r2SCAN+rVV10 run on HfI4 adsorbed at the fluorinated (-111) face of monoclinic HfO2, 18.3 F per square nanometre, coverage 0.76 per nm², intact (remark: the surface is metastable, as it has a lower form; at best metastable, as a reacted form is lower in r2SCAN+rVV10; a bond of the surface opens) finished: net Bader charge on the adsorbate = 0.26 e, vacuum level shift on adsorption = 0.30 eV
LAK on r2SCAN geometries run on amorphous In-Ga-Zn oxide (In:Ga:Zn = 5:1:6), O atom (bonded to 1 In and 3 Zn; 3.96 Å from the defect) at interstitial H (charge +1; as a hydroxyl; nearest metals Zn at 2.3 Å, Zn at 2.5 Å, In at 2.5 Å, In at 2.7 Å and In at 2.9 Å) (remark: such values missed their lab check; a learned potential made the glass) finished: quadrupole coupling C_Q of ¹⁷O = -1.47 MHz
RPBE run on Mo substituting for Si at the coincidence interface of tetragonal MoSi2(110) with Ti(0001), one antisite atom per 0.71 nm², matched at 4:9 surface cells, rotated by 0.1°, Ti strained by 2.8% and 2.5% (remark: the same calculation in r2SCAN missed its lab check; an idealized interface, with no sites tried inside the Ti; a lower, rearranged form isn't counted; the conductor would break within itself first) finished: Rice-Wang change in the work of separation per antisite atom (negative if embrittling) (antisite atom on the Ti fracture surface) = 1.42 eV
r2SCAN + SOC + Boltzmann transport with a constant relaxation time run on michenerite (BiPdTe), r2SCAN structure (remark: the same calculation in r2SCAN missed its lab check on Hall coefficients for a constant mean free path; without dispersion, so weakly bound layers or chains may lie too far apart; the mean Hall coefficient's sign depends on the scattering that is assumed) finished: ordinary weak-field Hall coefficient at 295 K (negative if electron-like) = -1.54 ×10⁻¹⁰ m³/C